Simulation summary

When Na5ClBr4 [I4/mmm] is calculated with SevenNet-l3i5 (machine-learned potential), the volume is 27 Å³ per atom.